## SrPbHfTiO6 (I-4), -1% biaxial strain in the (100) plane
DFT-PBE results
remark: doubtful
mean electron mass: 0.83 m_e

## orthorhombic ordered Ba0.5Sr0.5PbO3 (Imm2)
DFT-PBEsol results
mean electron mass: 0.45 m_e

## SnBrI, atomically thin sheet
PBE+D3(BJ) results
mean electron mass: 0.30 m_e

## trigonal Zn3SSeTe (P3m1), +0.75% biaxial strain in the (0001) plane
DFT-PBE results
mean electron mass: 0.09 m_e